## NiI2 adsorbed on Al/Ni-terminated NiAl(110)
detailed balance with unit sticking on RPBE//rev-vdW-DF2 results
remark: the same calculation in rev-vdW-DF2 missed its lab check on binding energies
log10 of the desorption rate constant in s⁻¹ (200 °C): -6.0
log10 of the desorption rate constant in s⁻¹ (300 °C): -1.9
log10 of the desorption rate constant in s⁻¹ (400 °C): 0.9

## Hf(CH3)2Cp2 adsorbed on Hf/N-terminated HfN(100)
detailed balance with unit sticking on optB88-vdW//rev-vdW-DF2 results
remark: the same calculation in rev-vdW-DF2 missed its lab check on binding energies; the program warned about an electronic state
log10 of the desorption rate constant in s⁻¹ (200 °C): 4.8
log10 of the desorption rate constant in s⁻¹ (300 °C): 7.0
log10 of the desorption rate constant in s⁻¹ (400 °C): 8.5

## MoO2Cl adsorbed on Mo(111)
detailed balance with unit sticking on r2SCAN+rVV10//rev-vdW-DF2 results
remark: the same calculation in rev-vdW-DF2 missed its lab check on binding energies
log10 of the desorption rate constant in s⁻¹ (200 °C): -59.6
log10 of the desorption rate constant in s⁻¹ (300 °C): -45.8
log10 of the desorption rate constant in s⁻¹ (400 °C): -36.2

## BH2F adsorbed on W(110)
detailed balance with unit sticking on optB88-vdW//rev-vdW-DF2 results
remark: the same calculation in rev-vdW-DF2 missed its lab check on binding energies
log10 of the desorption rate constant in s⁻¹ (200 °C): -4.8
log10 of the desorption rate constant in s⁻¹ (300 °C): -1.0
log10 of the desorption rate constant in s⁻¹ (400 °C): 1.6

## Al(CH3CH(CH2)CH3)F2 adsorbed on Al-terminated RuAl(100)
detailed balance with unit sticking on r2SCAN+rVV10//rev-vdW-DF2 results
remark: the same calculation in rev-vdW-DF2 missed its lab check on binding energies
log10 of the desorption rate constant in s⁻¹ (200 °C): -11.6
log10 of the desorption rate constant in s⁻¹ (300 °C): -6.4
log10 of the desorption rate constant in s⁻¹ (400 °C): -2.8

## Ir(CH2CHCH2)3 adsorbed on Ir(211)
detailed balance with unit sticking on RPBE//rev-vdW-DF2 results
remark: the same calculation in rev-vdW-DF2 missed its lab check on binding energies
log10 of the desorption rate constant in s⁻¹ (200 °C): -11.6
log10 of the desorption rate constant in s⁻¹ (300 °C): -6.2
log10 of the desorption rate constant in s⁻¹ (400 °C): -2.5

## surface-bound SiH3I on (210)-oriented TiSi (silicon termination, axial lengths b < c < a)
detailed balance with unit sticking on optB88-vdW//rev-vdW-DF2 results
remark: the same calculation in rev-vdW-DF2 missed its lab check on binding energies
log10 of the desorption rate constant in s⁻¹ (200 °C): -0.6
log10 of the desorption rate constant in s⁻¹ (300 °C): 2.4
log10 of the desorption rate constant in s⁻¹ (400 °C): 4.5

## NHNH on the (111) surface of platinum
detailed balance with unit sticking on optB88-vdW//rev-vdW-DF2 results
remark: the same calculation in rev-vdW-DF2 missed its lab check on binding energies
log10 of the desorption rate constant in s⁻¹ (200 °C): 2.2
log10 of the desorption rate constant in s⁻¹ (300 °C): 4.8
log10 of the desorption rate constant in s⁻¹ (400 °C): 6.7

## Al(N(CH3)2)(C2H5)2 adsorbed on Al-terminated Al3Ti(110)
detailed balance with unit sticking on rev-vdW-DF2 results
remark: this method missed its lab check on binding energies; some starts fell apart, so it may be short-lived
log10 of the desorption rate constant in s⁻¹ (200 °C): 0.2
log10 of the desorption rate constant in s⁻¹ (300 °C): 3.5
log10 of the desorption rate constant in s⁻¹ (400 °C): 5.8

## CH3CH(CH3)CH(CH3)CH3 on the (10-11) surface of ruthenium
detailed balance with unit sticking on rev-vdW-DF2 results
remark: this method missed its lab check on binding energies
log10 of the desorption rate constant in s⁻¹ (200 °C): 8.0
log10 of the desorption rate constant in s⁻¹ (300 °C): 9.4
log10 of the desorption rate constant in s⁻¹ (400 °C): 10.3

## adsorbed SiH3N(CH3)2 on Si–Ti-terminated C54-TiSi2(131) (lattice constants ordered a < b < c)
detailed balance with unit sticking on rev-vdW-DF2 results
remark: this method missed its lab check on binding energies; some starts fell apart, so it may be short-lived
log10 of the desorption rate constant in s⁻¹ (200 °C): -0.9
log10 of the desorption rate constant in s⁻¹ (300 °C): 2.4
log10 of the desorption rate constant in s⁻¹ (400 °C): 4.7

## Cu(hfac)(vtms) adsorbed on Al-terminated θ-CuAl2(001), hfac: hexafluoroacetylacetonate, vtms: vinyltrimethylsilane, SiC5H12
detailed balance with unit sticking on rev-vdW-DF2 results
remark: this method missed its lab check on binding energies
log10 of the desorption rate constant in s⁻¹ (200 °C): -16.0
log10 of the desorption rate constant in s⁻¹ (300 °C): -9.8
log10 of the desorption rate constant in s⁻¹ (400 °C): -5.5